Calculated properties

Formula; Space group; Functional; Density of states within about 0.4 eV of the Fermi level [states/eV per atom]; Spin polarisation near the Fermi level [%]; Largest spin moment on one atom [μB]
Sn3Cu7Co2; Imm2, orthorhombic; GGA-PBEsol; 0.572; -10.69; 0.280